Computed values

crystal  symmetry  functional  result
KRuAs  P4/nmm  r2SCAN+rVV10  calculated bandgap energy 0.0 eV
Cs6W2MoO12  C2/m  r2SCAN  static dielectric constant 6
CsSb(BO3)2  R-3c  r2SCAN  static dielectric constant 6
Pt2CuZn  Fm-3m  phonons alone in PBEsol, at 300 K, with spin-orbit coupling  electron-phonon resistivity at 300 K (SOC included) 3.03 micro-ohm cm; electronic mean free path ℓ at T = 300 K with spin–orbit interaction 52.9 nm
CsTiF5  P4/m  r2SCAN, of the electrons alone, at long wavelengths  optical refractive index 1.489; Δn 0.010
TaI3F6  P1  r2SCAN+D4  formation enthalpy -2.3 eV/atom
Ti3N2H  C2/m  r2SCAN  net magnetic moment μ 0.0 μ_B/atom
Au3InSb2  P-62m  r2SCAN+rVV10  bandwidth of hyperbolic dispersion 0.00 eV; C* (CIE L*C*h) 5; L* value 88; a* -4; b* 3; smallest principal plasma frequency ħω_p 4.51 eV
Cs3GaTe3  P6_3/m  r2SCAN  highest Γ-point phonon frequency without LO–TO splitting 240 cm⁻¹; wavenumber of the most intense infrared absorption band 240 cm⁻¹; fraction of the total IR intensity in the strongest line 57 %; IIR of the most intense line 274 km/mol per formula unit; total integrated infrared absorption intensity per unit volume 1.21 km/mol per Å³
CsSeCN  P4mm  r2SCAN+rVV10  calculated bandgap energy 3.6 eV
CsTa3Te3  Cmcm  r2SCAN+rVV10  ρ_calc 7.53 g/cm3; formation energy ΔEcp relative to the most competing phases 65 meV atom⁻¹; crystal binding energy relative to isolated atoms 5.27 eV/atom; electronic density of states at the Fermi level N(EF) 0.40 per eV per atom
RaSrAs2  P-6m2  r2SCAN+rVV10  lowest principal lattice thermal conductivity at 300 K from the phonon Boltzmann equation with r2SCAN force constants 2.82 W/m-K; off-diagonal share of the lattice thermal conductivity at 300 K from r2SCAN Boltzmann transport 2 %; mean phonon Γ/ω at 300 K (r2SCAN BTE) 1.9 %; ratio of maximum to minimum directional lattice thermal conductivity at 300 K from the Boltzmann transport equation with the r2SCAN functional 1.11; MFP below which phonons contribute 50% of κ_lat at 300 K (r²SCAN, BTE) 27.7 nm; Tr(κL)/3 of the isotopically pure material at 300 K (BTE, r2SCAN functional) 3.04 W/m-K